Calculated properties

Formula; System; Theory; Remark; Computed mean energy of the majority-spin Ge p level in the gap (above the valence band edge) [eV]; Computed bottom of the majority-spin Ge p level in the gap (above the valence band edge) [eV]; Computed top of the majority-spin Ge p level in the gap (above the valence band edge) [eV]; Filling fraction of the majority-spin Ge p impurity level within the gap [%]; Share on Ge of the majority-spin Ge p level in the gap [%]
P6_3mc GaN with a substitutional Ge_N concentration of 6.1×10²⁰ cm⁻³ (1.39% of N sites); periodically repeated neutral dopants, lattice constants fixed at the undoped r2SCAN values, no SOC; TASK on r²SCAN geometries; not checked against measurements; 0.79; 0.71; 0.87; 100; 29